DFT results

[optB88-vdW//rev-vdW-DF2] cleavage of a bond to H in BH₂OCH(CH₂N(CH₃)₂)(CH₃)* forming BHOCH(CH₂N(CH₃)₂)(CH₃)* and H* on copper (111) (remark: not checked against measurements): surface reaction energy ΔE, each adsorbate in its own cell = 0.06 eV